DFT results

Task: estimate the r²SCAN result for Au on Si's site in zinc-blende SiGe [F-43m] (an ordered alloy, charge -1) (remark: the ground state's spin is unsure).
Answer: Bader charge of Ge (mean over 3 atoms 2.4 Å from the defect's centre) -0.13 e, Bader charge of Ge (one atom 2.5 Å from the defect's centre) -0.08 e, Bader charge of Si (mean over 2 atoms 3.8 Å from the defect's centre) 0.34 e, Bader charge of Si (mean over 6 atoms 3.9 Å from the defect's centre) 0.34 e, Bader charge of Si (one atom 4.0 Å from the defect's centre) 0.40 e and Bader charge of Si (mean over 3 atoms 4.1 Å from the defect's centre) 0.40 e

Task: estimate the r²SCAN result for a Ge-on-C substitution (Ge_C) in WC [P-6m2].
Answer: Bader charge of Ge -0.47 e, magnetic moment of Ge 0 μB, relaxation volume 11.5 Å³, shortest Ge-W distance 2.34 Å and shortest Ge-C distance 2.85 Å

Task: estimate the r²SCAN result for Pd at a substitutional site (Pd_Ge) in alpha-Ge (at the measured lattice, charge -2, atom: Ge with 1 Pd at 2.37 Å and 3 Ge at 2.42 to 2.49 Å, 2.4 Å from the defect) (remark: the ground state's spin is unsure).
Answer: Bader charge of Ge (ground state) 0.20 e and change in the Bader charge of Ge (from the perfect crystal) 0.20 e

Task: estimate the r²SCAN result for Ge_i diffusion in ZrN [Fm-3m].
Answer: Bader charge of Ge (in the lowest state) -0.92 e, magnetic moment of Ge (in the lowest state) 0 μB, relaxation volume (in the lowest state) 24.6 Å³ and shortest Ge-N distance (in the lowest state) 1.85 Å

Q: What does r²SCAN give for an extra Ge atom in amorphous Ni50Ta50 (relaxed from the largest voids, mean over sites) (remark: a learned potential made the glass)?
A: The Bader charge of Ge (at rest) is -0.74 e, the Bader volume of Ge (at rest) is 16.1 Å³, the magnetic moment of Ge (at rest) is 0 μB and the distance from Ge to its nearest atom (at rest) is 2.36 Å.

Task: estimate the r²SCAN result for Ge diffusing by the vacancy mechanism in NbN [P-6m2] (substitutional on the N site, paired with V_N) (remark: a structure wasn't relaxed in its final electronic state).
Answer: Bader charge of Ge (in the lowest state) -0.93 e, magnetic moment of Ge (in the lowest state) 0 μB, relaxation volume (in the lowest state) 13.5 Å³, shortest Ge-Nb distance (in the lowest state) 2.36 Å and shortest Ge-N distance (in the lowest state) 2.93 Å

Q: What does r²SCAN give for an extra Ge atom in porous OSG (SiCOH) with CH3:Si = 2:3 (total cell charge +1, mean over cells of the lowest-energy site) (remark: the glass is a bond-switching model)?
A: The Bader charge of Ge is 0.76 e and the net spin moment is 1 μB.